formula & symmetry & theory & mean density of states in a window of roughly ±0.4 eV centred on E_F [states/eV per atom] \\
\hline
BiSbAs2 & #160 & rVV10 & 0.190 \\